Computed values

Q: What does r2SCAN give for Sc5MgAs6 (No. 12)?
A: The principal EFG component Vzz at the Mg site is 0.05 ×10²¹ V/m², the EFG asymmetry parameter η at the Mg site is 0.05, the absolute value of eQV_zz/h at the magnesium nucleus is 0.246 MHz and the Mg NQR frequency ν_NQR (highest line) is 0.074 MHz.

Task: estimate the r2SCAN result for Na2PrHoS4 (P2/m).
Answer: heat of formation -2.10 eV atom⁻¹

Task: estimate the r2SCAN shifted to the HSE06 gap + SOC result for PbSnI4 (No. 12).
Answer: index of refraction for 589 nm light polarized perpendicular to the bc-plane 2.87, refractive index at 589 nm for light polarized along b 3.10 and refractive index n in the crystallographic c direction at λ = 589 nm 3.14

Task: estimate the r2SCAN result for Sc3Pd2Al3 (No. 189).
Answer: unscreened Drude plasma frequency ħω_p 3.90 eV, lowest of the three principal unscreened plasma energies 2.81 eV, energy of the lowest-lying plasmon 12.99 eV, negative of the ratio of the real to the imaginary part of the permittivity at 633 nm 0.28, absorptance averaged over the solar spectrum in the opaque limit 37 % and luminous transmittance T_lum for a 10 nm thin film 26 %

Task: estimate the r2SCAN+rVV10 result for the 237Np Mössbauer spectrum of Rb2LaNpS4 (No. 10).
Answer: Np isomer shift relative to NpAl2 23 mm/s

Task: estimate the r2SCAN+rVV10 result for C8H9F8N4NiP (No. 15).
Answer: single-crystal elastic constant C46 1.3 GPa

Q: What does r2SCAN give for Mo2Sb3 (No. 12)?
A: The compression modulus is 111 GPa.

Task: estimate the r2SCAN result for V3Au2 (I4/mmm).
Answer: compression modulus 146 GPa

Q: What does r2SCAN give for Na6Hf2O7 (No. 2)?
A: The Hf–O nearest-neighbor distance is 2.00 Å and the Na–O nearest-neighbor distance is 2.21 Å.

Task: estimate the r2SCAN result for lanthanum stannate pyrochlore.
Answer: single-crystal elastic constant C11 278 GPa, single-crystal elastic constant C12 121 GPa and single-crystal elastic constant C44 90.8 GPa

Q: What does r2SCAN give for AgBi3O6 (No. 36)?
A: The optical reflectivity R at 450 nm is 21 %, the optical reflectivity R at 550 nm is 16 %, the optical reflectivity R at 633 nm is 22 % and the optical reflectivity R at 650 nm is 21 %.

Q: What does r2SCAN+rVV10 give for KBiZnSe3 (No. 11)?
A: The mean Bader effective charge QB of K is 0.82 e, the mean Bader effective charge QB of Bi is 1.18 e, the mean Bader effective charge QB of Zn is 0.77 e and the mean Bader effective charge QB of Se is -0.92 e.